Computed values

* Hf1 Ti3 (P6₃/mmc): PET-MAD-S 1.6 (machine-learned potential) volume per atom 18.8 A^3/atom
* C4 Hf1 Ti4 (I4/m): DFT-PBEsol volume per atom 11.5 A^3/atom
* Al1 As1 In1 P1 (R3m): MS2 volume per atom 24.2 A^3/atom
* Hg3AsClI2 (Pm): PBEsol+SOC volume per atom 32.3 A^3/atom